Computed values

Q: What does PBEsol give for ordered Zr0.5Ti0.5Ge (Pmmn, No. 59) (6 GPa)?
A: The computed bandgap energy is 0.00 eV.